First-principles data

formula  symmetry  method  compression modulus [GPa]
NiC2O4  P21/c  r²SCAN+U  69
Cu3AsTe4  I-42m  r²SCAN+rVV10  60